First-principles data

stannic sulfide, 2D form, bilayer, one layer rotated by 180°, S directly above S
functional: HSE06@PBE
theoretical minimum vertical band gap: 2.529 eV